hexagonal B2Nb was studied in r2SCAN with spin–orbit coupling + Boltzmann transport (remark: the same calculation in r2SCAN missed its lab check), where its phonon-limited electrical resistivity along a at 673 K equals 26.5 uOhm cm, its phonon-limited electrical resistivity along c at 673 K equals 25.8 uOhm cm and its phonon-limited electrical resistivity at 673 K, averaged over directions equals 26.3 uOhm cm.
Within ωB97X-D3(BJ), gaseous Hf(EtCp)(NMe2)3⁺ (doublet, cation of: tris(dimethylamido)(ethylcyclopentadienyl)hafnium) is found to have an energy of zero-point vibrations of 10.566 eV.
Phosphorus at an interstitial site (P(i)) in beta-CSi (defect charge of +5) was studied in DFT (PBEsol), where its on-site force constant of P along the softest direction equals 17.9 eV/Å², its intermediate principal on-site spring constant k_mid of phosphorus equals 31.7 eV/Å² and its on-site force constant of P along the stiffest direction equals 34.8 eV/Å².
Within ωB97X-D3(BJ), gaseous C2F5Cl⁻ (doublet, much stretched, anion of: chloropentafluoroethane) is found to have a shortest C–F distance of 1.338 angstrom, a r(C-C) of 1.513 angstrom and a shortest C–Cl distance of 2.570 angstrom.
Within DFT (PBEsol), HgPPt5 (No. 123) (relaxed using the r2SCAN functional) is found to have a product of bulk resistivity and electron mean free path for current along a, with constant mean free path of 15.0 ×10⁻¹⁶ Ω m², a ρ₀λ product along c (constant mean free path approximation) of 15.3 ×10⁻¹⁶ Ω m² and a resistivity scaling figure of merit ρλ (constant-λ approximation, from orientation-averaged σ) of 15.1 ×10⁻¹⁶ Ω m².
Within r2SCAN meta-GGA, (N2)_i in a-In2O3 (charge 0, incorporated as molecular N2, both N ends free of metal bonds) (remark: a learned potential made the glass) is found to have a N–N bond length of 1.096 angstrom, a highest harmonic vibrational frequency of the defect atoms (host fixed) of 2364 cm-1 and an average Bader charge of those N atoms of -0.05 e.
Within HSE06 hybrid DFT, wurtzite AlN co-doped with Zn (8.33% of cation sites) and Si (8.33% of cation sites) (unstressed, disorder represented by a single Al40Zn4Si4N48 quasirandom cell) (remark: the same calculation in r2SCAN+rVV10 missed its lab check) is found to have a k_t² of 5.9 %.
Within ωB97X-D3(BJ), gaseous SnCl(OH)2 (name: chlorodihydroxotin) is found to have a r(Sn-Cl) of 2.346 angstrom, a Sn(center)–O(ligand) distance of 1.956 angstrom, a smallest ∠(Cl–Sn–O) of 108 degrees, a largest angle subtended at Sn by Cl and O of 109 degrees and a θ(O–Sn–O) of 102 degrees.
the reaction P2* → 2 P* on Ir(111) was studied in optB88-vdW//rev-vdW-DF2 (remark: not checked against measurements), where its energy change of the surface reaction, each species adsorbed on its own equals -1.22 eV.
the gas-phase dissociation AuCl(PMe3)⁻ (in loosely held pieces) → Au(PMe3)⁻ (as loosely held pieces) + Cl was studied in ωB97M-V//ωB97X-D3(BJ) (remark: not checked against measurements; the ion is at best metastable; a dipole-bound anion wouldn't show in this basis), where its dissociation energy at 0 K equals 3.08 eV.
Within transition-state theory on HSE06-D3(BJ)//r2SCAN+rVV10, the reaction O-[C3H9Si]* + GaMe3 → O-GaMe2* + [C3H9Si]Me (GaMe3 = trimethylgallium) at a full inhibitor layer of (dimethylamino)trimethylsilane (bound by SiMe3(NMe2) + H* → SiC3H9* + C2H7N; 2.7 per nm²), less one molecule per cell, on amorphous Al2O3 with 7.2 OH per nm² (1.11 nm² cell, gas at 10 Pa) (remark: not checked against measurements; an unconfirmed saddle; one patch of a glass that a learned potential made; the slab has a lower form; with estimated vibrations) is found to have a log10(k/s⁻¹) from the adsorbed state at 250 °C of -9.4.
Within LAK with a full core hole on r2SCAN geometries, an O atom (neighbours Zn at 1.93 Å (which has 4 O), Zn at 1.96 Å (2 O), Zn at 1.97 Å (5 O), In at 2.12 Å (5 O); 3.06 Å from the defect) at an O vacancy (charge 0; the missing O was bonded to 1 In and 3 Zn; nearest metals Zn at 1.4 Å, Zn at 1.8 Å, Zn at 1.9 Å, In at 2.3 Å and Zn at 3.0 Å) in amorphous In-Zn oxide (In:Zn = 1:1) (1 eV broadening, energy scale calibrated to ZnO's measured peak) (remark: not checked against measurements; a learned potential made the glass) is found to have an absolute height of the 1st of 3 peaks in the oxygen K-edge absorption spectrum of 0.81 Mb, an oxygen K-edge photoabsorption cross section at peak 2 of 3 of 0.97 Mb and an O K-edge XANES peak cross-section (peak 3 of 3) of 0.39 Mb.
adsorbed CH3CH2CHC on the Al-terminated γ-TiAl(110) surface was studied in r2SCAN+rVV10//rev-vdW-DF2 (remark: the same calculation in rev-vdW-DF2 missed its lab check; the slab's lower magnetic state isn't used), where its E_f (vs. CH4(g), H2(g)) equals 3.53 eV.
Within HISS, an O-vacancy complex with 2 N in place of 2 neighboring O, near the interface between amorphous HfO2 and the amorphous In2O3 beneath it (z = 1.3 Å into amorphous In2O3, with z = 0 at interface 1) (remark: one site in one model; shallow levels aren't counted; a nearby site is lower; a lower state of another sort isn't counted) is found to have a stable defect charge at E_F − E_V = 0, with E_V that of a-In2O3 of 4 e and a charge state of lowest formation energy at the conduction band minimum of amorphous In2O3 of 0.00 e.
Within r2SCAN meta-GGA, the fluorine–arsenic complex (F(N)–As(N)) in GaN (charge-state-specific ground-state geometry) (remark: its two charges lie on unlike sites or axes; not checked against measurements) is found to have a (2+/0) transition level above the valence band of 1.64 eV, a ∂(ε(+2/0) − E_VBM)/∂P of -4 meV/GPa and a pressure coefficient of the energy separation from the (+2/0) level up to the CBM of 40 meV/GPa.
Within DFT-LDA, Ce-substituted Pca2₁ ZrO2, 6.25% of cation sites ((111) film, equibiaxial strain -1%, one SQS realization (Zr30Ce2O64), lowest unconstrained path found for polarization switching in 32 f.u.) (remark: not checked against measurements) is found to have a transition-state energy for polarization switching, relative to the initial polar state of 20.5 meV per formula unit.
The reaction Si-H* + HfCl4 → Si-HfCl3* + HCl on β-Si3N4(0001) slab with coverages of 6.0 nm⁻² for Si-H and 6.0 nm⁻² for NH (supercell area 1.50 nm², p_gas = 10 Pa) was studied in transition-state theory on r2SCAN+rVV10 (remark: this method missed its lab check on sticking probabilities; with estimated vibrations), where its log10(A / s⁻¹) for the reaction from the adsorbed state at 250 °C equals 11.4 and its log10(k/s⁻¹) from the adsorbed state at 250 °C equals -11.1.
Within r2SCAN meta-GGA, a Zn atom (bonded to 4 O; 3.78 Å from the defect) at an O vacancy holding two H (charge +2; as one H on metal and a hydroxyl; the missing O was bonded to 1 In and 3 Zn; nearest metals Zn at 2.0 Å, Zn at 2.0 Å, In at 2.1 Å, Zn at 2.4 Å and Zn at 3.6 Å) in In-Ga-Zn oxide (amorphous, 1:1:2 metal atomic ratio) (remark: such values missed their lab check; a learned potential made the glass) is found to have a ⁶⁷Zn quadrupolar coupling constant C_Q of -12.3 MHz and an electric-field-gradient (EFG) asymmetry η of 0.58.
Within a collision-limit estimate on ωB97M-V//PBE0-D3(BJ), the gas-phase reaction SnCl2(OH)2 → SnCl(OH)2 + Cl (remark: not checked against measurements) is found to have an upper limit of log10 k∞ (k∞ in s⁻¹) at 200 °C of -22.8, an upper limit of log10 k∞ (k∞ in s⁻¹) at 300 °C of -15.9 and an upper limit of log10 k∞ (k∞ in s⁻¹) at 400 °C of -11.0.
Within PW6B95-D3(BJ)//ωB97X-D3(BJ), gaseous W(SiH3O)(OH)Cl2 (remark: strong spin-orbit coupling is left out) is found to have a relative energy of the singlet (triplet taken as zero) of 17.5 kJ/mol.
Within DFT (PBEsol), polar o-HfO2 with 6.25% of the cations replaced by La and 1.56% of the O sites left vacant as compensation ((001) film, in-plane biaxial strain -3%, a single quasi-random Hf30La2O63 configuration) (remark: not checked against measurements) is found to have an average clamped static dielectric constant of 21.7, a static dielectric constant perpendicular to the film plane at constant strain of 23.9, an ε_∞ (mean) of 5.16, a static dielectric tensor component ε_11 at fixed strain, with 1 along the long axis a of 19.1, a κ along b (static, fixed strain) of 22.1 and a clamped static relative permittivity along the polar axis c of 23.9.
the gas-phase electron-impact dissociative ionization e + BFBr → BF⁺ + Br + 2e was studied in B2GP-PLYP-D3(BJ)//ωB97X-D3(BJ) (remark: not checked against measurements), where its thermodynamic threshold (T = 0 K) equals 13.00 eV.
Si–Si bond cleavage by water in the Si cluster model SiF3-SiH3 in the aqueous phase (associative mechanism, in pure water, 3 extra water molecules treated explicitly) was studied in PBE0-D3(BJ)/SMD//B3LYP-D4 (remark: this method missed its lab check), where its ΔG(separated reactants → reactant complex) at 25 °C equals 23.8 kJ/mol, its ΔG‡(TS1) vs. separated reactants (Si–O formation + H transfer, 25 °C) equals 52.4 kJ/mol, its Gibbs free energy of the intermediate (adduct) relative to the separated reactants at 25 °C equals 18.2 kJ/mol, its free energy of the second transition state (Si–Si bond breaking, 3 hydrogen transfers) with respect to the isolated reactants at 25 °C equals 96.1 kJ/mol and its Gibbs energy ΔG of the post-reactive complex relative to the reactants at infinite separation (25 °C) equals -73.9 kJ/mol.
NbP (I41md) was studied in PBEsol on rescaled r2SCAN geometries (remark: not checked against measurements), where its bulk ballistic conductance per unit area along [1-10] at room temperature equals 0.0720 ×10¹⁵ S/m².